{"formula": "4H-SiC(0001) with every top Si atom capped by one OH", "case": "reaction O-H* + SiH3(NiPr2) → O-SiH3* + HNiPr2 (first ligand exchange), periodic surface cell, 0.98 nm²", "xc": "HSE06-D3(BJ)//r2SCAN+rVV10", "remark": "r2SCAN+rVV10 missed its lab check on barriers; a higher saddle may lie on the way; a lower path may exist; includes a rearrangement after desorption; on the hexagonally stacked one of this polytype's two terraces", "overall barrier height, largest energy difference between any state and a later, higher one, counting desorption [eV]": 0.68}
{"formula": "Al₂Sc", "sg": "Fd3̄m, #227", "xc": "PBEsol on rescaled r2SCAN geometries", "remark": "not checked against measurements", "bulk ballistic conductance per unit area along [11̄0] at room temperature [×10¹⁵ S/m²]": 0.545}
{"formula": "amorphous Ga₂O₃", "case": "Ga atom (bonded to 4 O; 2.81 Å from the defect) at an O vacancy holding one H (charge +1; as H on metal; the missing O was bonded to 3 Ga; nearest metals Ga at 1.9 Å, Ga at 2.0 Å, Ga at 2.4 Å, Ga at 2.8 Å and Ga at 3.6 Å)", "xc": "r2SCAN meta-GGA", "remark": "such values missed their lab check; a learned potential made the glass", "⁷¹Ga quadrupole coupling C_Q (eQV_zz/h) [MHz]": 6.3, "quadrupolar asymmetry parameter ηQ": 0.39}
{"formula": "diamond cubic silicon", "sg": "Fd3̄m, #227", "case": "nearest-neighbor Ge(Si)–Te(Si) pair, charge +1, spin 1/2, about C3v symmetry, nucleus: Si with 3 Si at 2.33 to 2.34 Å and 1 Te at 2.64 Å, 4.39 Å from the atom with the most spin, mean of 3 alike", "xc": "PBEsol on HSE06 geometries", "remark": "probably depends on the cell's size; sensitive to the k-mesh; the isotropic part lacks core polarization", "²⁹Si isotropic hyperfine coupling constant [MHz]": -6.67, "anisotropic HF interaction constant b for ²⁹Si (defined by A∥ = a + 2b) [MHz]": -7.33}